Simulation summary

Sr2Au2GeSi in P4mm; optB86b-vdW; atomic volume: 24.5 Å³ per atom
Ga2MoWO8F2 in P-4m2; EV93; electron effective mass: 1.66 m₀
In3GaP2Sb2 in C2, +2% biaxial strain in the (100) plane; r2SCAN; min. optical phonon freq. at Γ (imag. as negative): 55.96 1/cm
SrAgIn2 in R3m; r2SCAN; atomic volume: 28.7 Å³ per atom
Rb2YScSeS3 in Pm; HSE06+BSE; ground-state direct-exciton binding energy: 0.400 eV; optical gap (lowest bright exciton): 2.432 eV
W2VS5Te in Cm; LAK; total magnetic moment per atom: 0.10 μ_B/atom
BaNi in P63/mmc; HSE06; atomic volume: 27.4 Å³ per atom
Ga3Sb3Te4Se2 in P-1, on the lattice of Ga3Bi3Te4Se2; PET-OMAD-S (machine-learned potential); min. optical phonon freq. at Γ (imag. as negative): -33.17 1/cm